Calculated properties

At the rev-vdW-DF2 level, the reaction Cu(hfac)(vtms)* → Cu(vtms)* + hfac* on Al/Cu-terminated η2-CuAl(001) (axes b < c < a) (hfac: hexafluoroacetylacetonate, vtms: vinyltrimethylsilane, SiC5H12) (remark: it probably has a faster way to split) shows a r(Cu···O) of the scissile bond in the transition structure of 3.20 Å, a TS imaginary mode frequency with a frozen slab (absolute value) of 32 1/cm, a transition-state net Bader charge of the adsorbate of -2.34 e and a ZPE correction to Ea,fwd of -0.01 eV. At the rev-vdW-DF2 level, the reaction Cu(hfac)(vtms)* + H* → Cu(vtms)* + Hhfac* on Al-terminated θ-CuAl2(001) precovered with 13.7 H per nm² (1.83 nm² cell, Hhfac: hexafluoroacetylacetone (enol), hfac: hexafluoroacetylacetonate, vtms: vinyltrimethylsilane, SiC5H12) (remark: the surface itself rearranges; the layer rearranges into a higher form than its reference, and a lower one may exist; may include a further rebuilding of the surface) shows a r(Cu···O) of the scissile bond in the transition structure of 2.98 Å, an O-H bond length in the transition state (forming bond) of 1.29 Å, a TS imaginary mode frequency with a frozen slab (absolute value) of 1301 1/cm, a transition-state net Bader charge of the adsorbate of -3.11 e and a ZPE correction to Ea,fwd of -0.05 eV.